First-principles data

[GGA-PBE] ordered Ge0.5SiSn0.5C(010) surface (Cm), t_film = 3.5 Å: electron affinity (EA) = 3.68 eV